Al4AsIn4P4Sb3 (Cm) was studied in GGA-PBEsol, where its ρ equals 4.452 g cm⁻³, its mean nearest-neighbour (NN) spacing equals 2.482 Å, its unit-cell parameter a equals 14.56 Å, its lattice constant b equals 8.405 Å, its c equals 8.428 Å and its lattice angle β of the conventional cell equals 125.1 degrees.
AsBrPd (P212121) was studied in GGA-PBE, where its ρ equals 6.304 g cm⁻³, its mean nearest-neighbour (NN) spacing equals 2.483 Å, its unit-cell parameter a equals 6.067 Å, its lattice constant b equals 6.368 Å, its c equals 7.125 Å and its avg. distance from As to its 4 NNs equals 2.524 Å.
Within GGA-PBE, AgCu3In3Sn (Pmm2) is found to have a ρ of 8.167 g cm⁻³, a mean nearest-neighbour (NN) spacing of 2.696 Å, a unit-cell parameter a of 3.570 Å, a lattice constant b of 4.244 Å, a c of 10.22 Å and an avg. distance from Cu to its 9 NNs of 2.804 Å.
Within r2SCAN meta-GGA, W4NbMoC6 (Cm) is found to have a ρ of 12.98 g cm⁻³, a mean nearest-neighbour (NN) spacing of 2.187 Å, a unit-cell parameter a of 7.625 Å, a lattice constant b of 2.932 Å, a c of 11.68 Å and a lattice angle β of the conventional cell of 102.6 degrees.
C6Nb3Ta2V (C2/m) was studied in GGA-PBEsol, where its ρ equals 9.897 g cm⁻³, its mean nearest-neighbour (NN) spacing equals 2.173 Å, its unit-cell parameter a equals 13.58 Å, its lattice constant b equals 3.118 Å, its c equals 6.216 Å and its lattice angle β of the conventional cell equals 103.2 degrees.
scandium aluminate (R-3c) was studied in GGA-PBE, where its ρ equals 4.108 g cm⁻³, its mean nearest-neighbour (NN) spacing equals 1.929 Å, its unit-cell parameter a equals 5.161 Å, its c equals 12.61 Å and its avg. distance from Sc to its 3 NNs equals 2.035 Å. In the lab, ScAlO3 (perovskite, Pnma) shows a density of 4.28 g/cm³.
Fe2P-type GePd2 was studied in GGA-PBEsol, where its ρ equals 10.73 g cm⁻³, its mean nearest-neighbour (NN) spacing equals 2.519 Å, its unit-cell parameter a equals 6.670 Å, its c equals 3.439 Å and its avg. distance from Ge to its 9 NNs equals 2.582 Å. When it is measured, the density is 10.69 g/cm³ (Fe2P type, X-ray density) and a = 6.712, c = 3.408 Å (Fe2P type).
MgO4SnZn (Imma) was studied in GGA-PBE, where its ρ equals 5.465 g cm⁻³, its mean nearest-neighbour (NN) spacing equals 2.029 Å, its unit-cell parameter a equals 6.149 Å, its lattice constant b equals 6.176 Å, its c equals 8.719 Å and its avg. distance from Zn to its 6 NNs equals 2.129 Å.
CsKO2Tl2 (P-1) was studied in r2SCAN meta-GGA, where its ρ equals 6.379 g cm⁻³, its mean nearest-neighbour (NN) spacing equals 2.493 Å, its unit-cell parameter a equals 7.194 Å, its lattice constant b equals 7.407 Å, its c equals 7.420 Å and its avg. distance from K to its 3 NNs equals 2.709 Å.
La3Li3Si4 (Amm2) was studied in GGA-PBEsol, where its ρ equals 4.135 g cm⁻³, its mean nearest-neighbour (NN) spacing equals 2.697 Å, its unit-cell parameter a equals 4.293 Å, its lattice constant b equals 8.664 Å, its c equals 11.87 Å and its avg. distance from La to its 4 NNs equals 3.043 Å.
CGeSi10 (Cm) was studied in GGA-PBEsol, where its ρ equals 2.741 g cm⁻³, its mean nearest-neighbour (NN) spacing equals 2.212 Å, its unit-cell parameter a equals 19.48 Å, its lattice constant b equals 3.720 Å, its c equals 6.479 Å and its lattice angle β of the conventional cell equals 109.4 degrees.
Al6GeSi (P-6m2) was studied in GGA-PBE, where its ρ equals 3.268 g cm⁻³, its mean nearest-neighbour (NN) spacing equals 2.831 Å, its unit-cell parameter a equals 5.693 Å, its c equals 4.754 Å, its avg. distance from Ge to its 12 NNs equals 2.870 Å and its avg. distance from Si to its 12 NNs equals 2.863 Å.
Within r2SCAN meta-GGA, In3AlTe4 (Cmcm) is found to have a ρ of 5.514 g cm⁻³, a mean nearest-neighbour (NN) spacing of 2.844 Å, a unit-cell parameter a of 12.38 Å, a lattice constant b of 6.988 Å, a c of 12.28 Å and an avg. distance from Al to its 4 NNs of 2.650 Å.
Within GGA-PBEsol, PZT 50/50 (P4/mmm) is found to have a ρ of 8.219 g cm⁻³, a mean nearest-neighbour (NN) spacing of 2.149 Å, a unit-cell parameter a of 5.685 Å, a c of 4.061 Å and an avg. distance from Pb to its 12 NNs of 2.853 Å.
Al2Mg2N8Si3Zn (Pm) was studied in GGA-PBEsol, where its ρ equals 3.594 g cm⁻³, its mean nearest-neighbour (NN) spacing equals 1.812 Å, its unit-cell parameter a equals 5.520 Å, its lattice constant b equals 3.059 Å, its c equals 9.978 Å and its lattice angle β of the conventional cell equals 92.65 degrees.
Ga2STe2 (Cc) was studied in GGA-PBE, where its ρ equals 4.662 g cm⁻³, its mean nearest-neighbour (NN) spacing equals 2.468 Å, its unit-cell parameter a equals 12.31 Å, its lattice constant b equals 7.729 Å, its c equals 7.456 Å and its lattice angle β of the conventional cell equals 121.0 degrees.
AlCu2InSe4 (I-4) was studied in GGA-PBE, where its ρ equals 5.104 g cm⁻³, its mean nearest-neighbour (NN) spacing equals 2.465 Å, its unit-cell parameter a equals 5.755 Å, its c equals 11.49 Å, its avg. distance from In to its 4 NNs equals 2.642 Å and its avg. distance from Al to its 4 NNs equals 2.441 Å.
Within GGA-PBEsol, Ge3Hf2O16SiZr2 (P-4m2) is found to have a ρ of 6.310 g cm⁻³, a mean nearest-neighbour (NN) spacing of 1.784 Å, a unit-cell parameter a of 6.657 Å, a c of 6.183 Å, an avg. distance from Si to its 4 NNs of 1.645 Å and an avg. distance from Ge to its 4 NNs of 1.745 Å.
Mg5HgSSe5 (Cm) was studied in GGA-PBEsol, where its ρ equals 3.994 g cm⁻³, its mean nearest-neighbour (NN) spacing equals 2.540 Å, its unit-cell parameter a equals 15.40 Å, its lattice constant b equals 4.212 Å, its c equals 9.938 Å and its lattice angle β of the conventional cell equals 104.9 degrees.
Within GGA-PBEsol, As4Ni8TiZr (Cmmm) is found to have a ρ of 8.458 g cm⁻³, a mean nearest-neighbour (NN) spacing of 2.378 Å, a unit-cell parameter a of 9.752 Å, a lattice constant b of 9.848 Å, a c of 3.714 Å and an avg. distance from Zr to its 18 NNs of 2.999 Å.
MgZn3Si4N8 (P1) was studied in GGA-PBEsol, where its ρ equals 4.460 g cm⁻³, its mean nearest-neighbour (NN) spacing equals 1.817 Å, its unit-cell parameter a equals 5.019 Å, its lattice constant b equals 5.246 Å, its c equals 6.290 Å and its avg. distance from Mg to its 4 NNs equals 2.070 Å.
HfSe8Zr3 (C222) was studied in r2SCAN meta-GGA, where its ρ equals 5.588 g cm⁻³, its mean nearest-neighbour (NN) spacing equals 2.653 Å, its unit-cell parameter a equals 7.527 Å, its lattice constant b equals 11.37 Å, its c equals 7.527 Å and its avg. distance from Se to its 3 NNs equals 2.664 Å.
Within r2SCAN meta-GGA, CaCu2Pt3 (Cmmm) is found to have a ρ of 12.45 g cm⁻³, a mean nearest-neighbour (NN) spacing of 2.644 Å, a unit-cell parameter a of 5.054 Å, a lattice constant b of 9.239 Å, a c of 4.299 Å and an avg. distance from Cu to its 6 NNs of 2.568 Å.
Within PBE+D3(BJ), HfZrP2I2 (Pm) is found to have a ρ of 6.175 g cm⁻³, a mean nearest-neighbour (NN) spacing of 2.680 Å, an avg. distance from Zr to its 3 NNs of 2.528 Å and an avg. distance from Hf to its 3 NNs of 2.516 Å.
Within GGA-PBEsol, CaOPbSr2 (P4/mmm) is found to have a ρ of 5.734 g cm⁻³, a mean nearest-neighbour (NN) spacing of 2.704 Å, a unit-cell parameter a of 5.094 Å, a c of 4.894 Å, an avg. distance from Sr to its 2 NNs of 2.547 Å and an avg. distance from Ca to its 2 NNs of 2.447 Å.
Within DFT-LDA, BaSrNb2O6 (P4/mmm) is found to have a ρ of 6.497 g cm⁻³, a mean nearest-neighbour (NN) spacing of 2.172 Å, a unit-cell parameter a of 5.685 Å, a c of 4.008 Å, an avg. distance from Sr to its 12 NNs of 2.826 Å and an avg. distance from Ba to its 12 NNs of 2.853 Å.
Within GGA-PBEsol, O8SiSn3 (P2/m) is found to have a ρ of 6.425 g cm⁻³, a mean nearest-neighbour (NN) spacing of 1.942 Å, a unit-cell parameter a of 4.605 Å, a lattice constant b of 3.093 Å, a c of 9.295 Å and a lattice angle β of the conventional cell of 91.02 degrees.
zinc blende gallium arsenide was studied in DFT-LDA (remark: doubtful), where its ρ equals 5.438 g cm⁻³. In the lab, it shows a density of 5.31 g/cm³ (crystalline).
MoO10P2W (P4mm) was studied in r2SCAN meta-GGA, where its ρ equals 5.189 g cm⁻³, its mean nearest-neighbour (NN) spacing equals 1.630 Å, its unit-cell parameter a equals 6.475 Å, its c equals 3.829 Å, its mean nearest-neighbour distance of Mo equals 1.911 Å and its mean nearest-neighbour distance of W equals 1.887 Å.
CFeNi2 (Cc) was studied in GGA-PBEsol, where its ρ equals 8.017 g cm⁻³, its mean nearest-neighbour (NN) spacing equals 1.865 Å, its unit-cell parameter a equals 7.855 Å, its lattice constant b equals 4.522 Å, its c equals 5.052 Å and its lattice angle β of the conventional cell equals 121.2 degrees.
Within GGA-PBE, Ti3InO6 (R3) is found to have a ρ of 5.190 g cm⁻³, a mean nearest-neighbour (NN) spacing of 2.021 Å, a unit-cell parameter a of 5.249 Å, a c of 14.26 Å, an avg. distance from In to its 6 NNs of 2.232 Å and an avg. distance from Ti to its 6 NNs of 2.071 Å.
Ca2TiMn2O8 (C2/m) was studied in GGA-PBEsol, where its ρ equals 4.029 g cm⁻³, its mean nearest-neighbour (NN) spacing equals 1.948 Å, its unit-cell parameter a equals 10.99 Å, its lattice constant b equals 5.815 Å, its c equals 5.008 Å and its lattice angle β of the conventional cell equals 109.6 degrees.